Calculated properties

* Nb(110)/AlInN2(100) [wurtzite (11-20)] interface, coincidence cell 2: r²SCAN+rVV10 (remark: this method failed a lab check: work of separation) interfacial work of separation 3.23 J/m²
* ZnO(11-20)/BiTaO4(010) interface: r²SCAN+rVV10 interfacial work of separation 1.08 J/m², d_min (film–substrate) 2.03 Å, interface dipole Δ 1.77 eV
* Pt(100)/Pt2Si(112) interface: r²SCAN+rVV10 interfacial work of separation 3.91 J/m², d_min (film–substrate) 2.35 Å, contact potential 0.545 eV
* MgF2(100)/BaSnO3(100) interface: r²SCAN+rVV10 interfacial work of separation 0.616 J/m², d_min (film–substrate) 2.06 Å, interface dipole Δ 1.36 eV
* F-43m InP(111)B on R3m Sb2TeSe2(0001): r²SCAN+rVV10 interfacial work of separation 0.426 J/m², d_min (film–substrate) 3.19 Å
* Bi(0001) on Ga2O3(01−12) (corundum structure): r²SCAN+rVV10 (remark: this method failed a lab check: a work of adhesion's change between two substrates) interfacial work of separation 0.520 J/m², work of adhesion W_ad (at most 2γ_metal) 0.518 J/m², contact angle 48.2 deg
* R-3m SnSb2Te4(0001) on F-43m InP(111)B: r²SCAN+rVV10 interfacial work of separation 0.436 J/m², d_min (film–substrate) 3.14 Å, interface dipole Δ -0.491 eV
* WTe2(001)/Mg3Nb6O11(0001) interface: r²SCAN+rVV10 (remark: this method failed a lab check: work of separation) interfacial work of separation 0.986 J/m²
* cubic TaN(100)/IrO2(110) interface: r²SCAN+rVV10 interfacial work of separation 4.08 J/m², d_min (film–substrate) 1.97 Å, contact potential -2.97 eV
* Fe3Al(110)/Al(110) interface: r²SCAN+rVV10 interfacial work of separation 3.20 J/m², d_min (film–substrate) 2.45 Å, contact potential 0.688 eV
* LaOCl(001)/KZnF3(100) interface: r²SCAN+rVV10 interfacial work of separation 0.548 J/m², d_min (film–substrate) 2.52 Å, interface dipole Δ -0.987 eV
* NdZn(111)/Ba5Nb4O15(0001) interface: r²SCAN+rVV10 (remark: this method failed a lab check: work of separation) interfacial work of separation 1.68 J/m²